| crystal | space group | theory | elastic Debye temperature [K] | expt. |
|---|---|---|---|---|
| B3 titanium(IV) carbide | - | GFN1-xTB (tight binding) | 464.9 | TiC (Fm-3m): Debye temperature 923 K |
| TlYbS2 | P63/mmc | r2SCAN meta-GGA | 225.2 | - |